At the r2SCAN on HSE06 geometries level, Mg on Si's site in 4H-SiC (P63mc) (4H polytype, charge +1, spin 3/2, on the quasi-cubic site of Si, about C3v symmetry, nucleus: Si with 4 C at 1.86 to 1.90 Å, 1.86 Å from the atom with the most spin, mean of 6 alike) (remark: the isotropic part lacks core polarization) shows an A_iso(²⁹Si) of 7.69 MHz and a ²⁹Si anisotropic hyperfine parameter b (with A∥ = a + 2b) of -0.32 MHz.

According to r2SCAN+rVV10, Al-doped polar orthorhombic HfO2 (Pca2₁) with Al on 6.25% of cation sites and charge-compensating vacancies on 1.56% of O sites ((111)-oriented film at +2% biaxial strain, single Hf30Al2O63 special quasirandom structure, lowest unconstrained polarization-switching path found for 32 formula units) (remark: not checked against measurements) has a ferroelectric switching barrier of 38.0 meV per formula unit.